{"formula": "substrate-free ZrO2 film 7 cation layers thick, cut parallel to the (011) plane of the non-polar Pbcn crystal", "case": "indexed on a 5.0 × 5.6 × 5.2 Å cell, bare", "xc": "r2SCAN+rVV10", "remark": "not checked against measurements; the Pbcn crystal isn't quite a minimum; the film left that phase as it relaxed, and what it became depends on the search", "average bond distance in metal layer 1 counting inward from the surface (mean of top and bottom) [Å]": 2.041, "average bond distance in metal layer 2 counting inward from the surface (mean of top and bottom) [Å]": 2.081, "average bond distance in metal layer 3 counting inward from the surface (mean of top and bottom) [Å]": 2.122, "average bond distance in metal layer 4 counting inward from the surface (mean of top and bottom) [Å]": 2.107}
{"formula": "M-phase (P21/c) HfO2 (-111) film with 5 layers of metal ions and vacuum on both sides", "case": "at -1.5% biaxial strain, bare", "xc": "r2SCAN+rVV10", "remark": "not checked against measurements", "average bond distance in metal layer 1 counting inward from the surface (mean of top and bottom) [Å]": 2.094, "average bond distance in metal layer 2 counting inward from the surface (mean of top and bottom) [Å]": 2.114, "average bond distance in metal layer 3 counting inward from the surface (mean of top and bottom) [Å]": 2.113}
{"formula": "M-phase (P21/c) Hf0.5Zr0.5O2 (011) film with 8 layers of metal ions and vacuum on both sides", "case": "Hf and Zr in alternate planes, with 3 × (O replaced by NH) on each face per 38 Å² cell", "xc": "r2SCAN+rVV10", "remark": "not checked against measurements; sensitive to the arrangement of H", "average bond length in cation layer 1 from the surface with the higher vacuum level [Å]": 2.097, "average bond length in cation layer 2 from the surface with the higher vacuum level [Å]": 2.154, "average bond length in cation layer 3 from the surface with the higher vacuum level [Å]": 2.137, "average bond length in cation layer 4 from the surface with the higher vacuum level [Å]": 2.132, "average bond length in cation layer 5 from the surface with the higher vacuum level [Å]": 2.132, "average bond length in cation layer 6 from the surface with the higher vacuum level [Å]": 2.136}
{"formula": "self-supporting (101)-cut sheet of tetragonal anatase (I41/amd) TiO2 made up of 4 layers of cations", "case": "2×1 cell, with 2 HCl taken up on each face per 39 Å² cell", "xc": "r2SCAN+rVV10", "remark": "not checked against measurements", "average bond distance in metal layer 1 counting inward from the surface (mean of top and bottom) [Å]": 1.985, "average bond distance in metal layer 2 counting inward from the surface (mean of top and bottom) [Å]": 1.946}
{"formula": "free-standing rs-MgO(110) (bulk space group Fm-3m, thickness of 10 cation layers)", "case": "2×2 cell, with 2 × (O replaced by NH) on each face per 50 Å² cell", "xc": "r2SCAN+rVV10", "remark": "not checked against measurements; sensitive to the arrangement of H", "average bond length in cation layer 1 from the surface with the higher vacuum level [Å]": 2.047, "average bond length in cation layer 2 from the surface with the higher vacuum level [Å]": 2.101, "average bond length in cation layer 3 from the surface with the higher vacuum level [Å]": 2.094, "average bond length in cation layer 4 from the surface with the higher vacuum level [Å]": 2.093, "average bond length in cation layer 5 from the surface with the higher vacuum level [Å]": 2.093, "average bond length in cation layer 6 from the surface with the higher vacuum level [Å]": 2.093}
{"formula": "a free-standing (100) film of 6 cation layers cut from β (C2/m) Ga2O3", "case": "indexed on a 12.2 × 3.0 × 5.8 Å cell, in-plane lattice relaxed, with areas as cut, bare", "xc": "r2SCAN+rVV10", "remark": "not checked against measurements", "average bond distance in metal layer 1 counting inward from the surface (mean of top and bottom) [Å]": 1.913, "average bond distance in metal layer 2 counting inward from the surface (mean of top and bottom) [Å]": 1.923, "average bond distance in metal layer 3 counting inward from the surface (mean of top and bottom) [Å]": 1.926}
{"formula": "free-standing wurtzite (P6_3mc) ZnO(10-10) slab with 6 cation layers", "case": "2×1 cell, with 2 × (O replaced by NH) on each face per 34 Å² cell", "xc": "r2SCAN+rVV10", "remark": "not checked against measurements", "average bond distance in metal layer 1 counting inward from the surface (mean of top and bottom) [Å]": 1.944, "average bond distance in metal layer 2 counting inward from the surface (mean of top and bottom) [Å]": 1.969, "average bond distance in metal layer 3 counting inward from the surface (mean of top and bottom) [Å]": 1.969}